Pt6Ni5Al (No. 12) was studied in PBEsol+SOC, where its D(E) averaged from about 0.4 eV below to about 0.4 eV above E_F equals 1.382 states/eV per atom, its maximum local spin moment equals 0.542 μB and its maximum absolute site-resolved orbital moment m_orb equals 0.060 μB.

Dy2AuAl6Si4 (R-3m) was studied in MS-B86bl (remark: not the ground state), where its D(E) averaged from about 0.4 eV below to about 0.4 eV above E_F equals 0.586 states/eV per atom, its electron spin polarization in an energy window around E_F equals -65.04 % and its maximum local spin moment equals 4.450 μB.

A neutral missing platinum atom (v_Pt) (next to 2 Hf and 10 Pt) in HfPt8 (No. 139) (27-atom simulation cell) was studied in r2SCAN, where its D(E) averaged from about 0.4 eV below to about 0.4 eV above E_F equals 0.756 states/eV per atom.

Within PBEsol, a neutral missing copper atom (v_Cu) in Co2NiCuAl4 (No. 38) (32-atom simulation cell) is found to have a D(E) averaged from about 0.4 eV below to about 0.4 eV above E_F of 0.501 states/eV per atom.

Within r2SCAN, a neutral missing carbon atom (v_C) in Ta2CN (No. 187) (36-atom simulation cell) is found to have a D(E) averaged from about 0.4 eV below to about 0.4 eV above E_F of 0.475 states/eV per atom.

Within MS-PBEl, Sb substituting for Se (site 2 of 3) in TaWSSe3 (P-3m1) (1 in 18) is found to have a D(E) averaged from about 0.4 eV below to about 0.4 eV above E_F of 0.356 states/eV per atom.

Ga substituting for Ge (6-fold site) in HfGe2 (C2/c) (1 in 20) was studied in HSE06, where its D(E) averaged from about 0.4 eV below to about 0.4 eV above E_F equals 0.201 states/eV per atom.

Within LAK, neutral antisite tin on the antimony sublattice (Sn_Sb) in Pd2Sn4Sb (No. 166) (28-atom simulation cell) is found to have a D(E) averaged from about 0.4 eV below to about 0.4 eV above E_F of 0.419 states/eV per atom.

Iridium at the platinum position (Ir_Pt) in L12 Pt3In (No. 221) (1 in every 24 substituted) was studied in LDA, where its D(E) averaged from about 0.4 eV below to about 0.4 eV above E_F equals 0.726 states/eV per atom.

A neutral Mn-on-Zr antisite in ZrNbMn4 (F-43m) (24-atom cell) was studied in r2SCAN+rVV10, where its D(E) averaged from about 0.4 eV below to about 0.4 eV above E_F equals 0.889 states/eV per atom, its electron spin polarization in an energy window around E_F equals 26.75 %, its total spin moment m_s of the cell equals 25.5 μB and its maximum local spin moment equals 3.562 μB.

Within r2SCAN, MnCu2O5 (No. 12) is found to have a D(E) averaged from about 0.4 eV below to about 0.4 eV above E_F of 0.508 states/eV per atom.

Within r2SCAN, a neutral missing yttrium atom (v_Y) (6-fold site) in Y8BTe4S3 (No. 166) (32-atom simulation cell) is found to have a D(E) averaged from about 0.4 eV below to about 0.4 eV above E_F of 0.314 states/eV per atom.

Neutral interstitial germanium (Ge_i) in Ca2Ir3PdGe4 (No. 115) (30-atom simulation cell) was studied in optB86b-vdW, where its D(E) averaged from about 0.4 eV below to about 0.4 eV above E_F equals 0.479 states/eV per atom.

Within HSE06+D3(BJ), bromine at the sulfur position (Br_S) (next to 3 Ti) in TiMoS2Se2 (No. 156) (1 in every 8 substituted) is found to have a D(E) averaged from about 0.4 eV below to about 0.4 eV above E_F of 0.233 states/eV per atom.

Within SG4, La2Pd5Zn2 (No. 123) is found to have a D(E) averaged from about 0.4 eV below to about 0.4 eV above E_F of 0.434 states/eV per atom.

Nitrogen at the oxygen position (N_O) in Ca4PtBiO (No. 107) (1 in every 5 substituted) was studied in optB88-vdW, where its D(E) averaged from about 0.4 eV below to about 0.4 eV above E_F equals 0.321 states/eV per atom.

Within r2SCAN+SOC, a neutral missing copper atom (v_Cu) in Zr4NiCu (No. 124) (24-atom simulation cell) is found to have a D(E) averaged from about 0.4 eV below to about 0.4 eV above E_F of 1.108 states/eV per atom.

Within r2SCAN, a neutral missing ytterbium atom (v_Yb) in LiYbCu2P2 (No. 164) (24-atom simulation cell) (remark: doubtful) is found to have a D(E) averaged from about 0.4 eV below to about 0.4 eV above E_F of 1.303 states/eV per atom.

Within MS0, calcium at the lanthanum position (Ca_La) (next to 12 La) in La5Au (No. 123) (1 in every 20 substituted) is found to have a D(E) averaged from about 0.4 eV below to about 0.4 eV above E_F of 1.258 states/eV per atom.

Gallium at the aluminum position (Ga_Al) in ZrIn2Al (No. 139) (1 in every 9 substituted) was studied in r2SCAN, where its D(E) averaged from about 0.4 eV below to about 0.4 eV above E_F equals 0.319 states/eV per atom.

Within PBEsol, Co substituting for Cr in Cr2B (I4/mcm) (1 in 16) is found to have a D(E) averaged from about 0.4 eV below to about 0.4 eV above E_F of 0.799 states/eV per atom.

Within HSE06, Sc6As5Se (No. 12) is found to have a D(E) averaged from about 0.4 eV below to about 0.4 eV above E_F of 0.161 states/eV per atom.

A neutral Ca interstitial in Ca2HfPt7P3 (I-4m2) (26-atom cell) was studied in PBEsol, where its D(E) averaged from about 0.4 eV below to about 0.4 eV above E_F equals 0.356 states/eV per atom.

Within revTPSS, nitrogen at the sulfur position (N_S) (site 2 of 3) in SnPtS3Te (No. 156) (1 in every 12 substituted) is found to have a D(E) averaged from about 0.4 eV below to about 0.4 eV above E_F of 0.345 states/eV per atom.

Within r2SCAN+SOC, Pt3Cu5 (Cmmm) is found to have a D(E) averaged from about 0.4 eV below to about 0.4 eV above E_F of 0.651 states/eV per atom.

Within LDA, germanium at the aluminum position (Ge_Al) (8-fold site) in HfNi4Al3 (No. 166) (1 in every 12 substituted) is found to have a D(E) averaged from about 0.4 eV below to about 0.4 eV above E_F of 0.549 states/eV per atom.

Ruthenium at the manganese position (Ru_Mn) in manganese distannide (No. 140) (doped with 25% ruthenium) was studied in optB88-vdW, where its D(E) averaged from about 0.4 eV below to about 0.4 eV above E_F equals 0.599 states/eV per atom, its electron spin polarization in an energy window around E_F equals -23.60 %, its total spin moment m_s of the cell equals 7.403 μB and its maximum local spin moment equals 3.059 μB.

Within OFR2, tin at the silicon position (Sn_Si) in Hf3Si2 (No. 127) (1 in every 12 substituted) is found to have a D(E) averaged from about 0.4 eV below to about 0.4 eV above E_F of 0.657 states/eV per atom.

La6AsP2Te3 (No. 2) was studied in PBEsol, where its D(E) averaged from about 0.4 eV below to about 0.4 eV above E_F equals 0.414 states/eV per atom.

Within AM05, boron at the carbon position (B_C) in Mg2Rh6C (No. 225) (1 in every 4 substituted) is found to have a D(E) averaged from about 0.4 eV below to about 0.4 eV above E_F of 0.796 states/eV per atom.

PtRhNiAl3 (I4/mmm) was studied in HSE06, where its D(E) averaged from about 0.4 eV below to about 0.4 eV above E_F equals 0.269 states/eV per atom, its G_H equals 84.93 GPa, its Young's modulus E in the Hill approximation equals 222.8 GPa, its VRH Poisson's ratio equals 0.312, its longitudinal wave velocity of the polycrystalline aggregate equals 5.786 km/s and its isotropic aggregate V_S equals 3.025 km/s.

Chromium at the molybdenum position (Cr_Mo) (site 1 of 2) in ZrV3Mo2N6 (No. 156) (doped with 25% chromium) was studied in PBEsol, where its D(E) averaged from about 0.4 eV below to about 0.4 eV above E_F equals 0.519 states/eV per atom.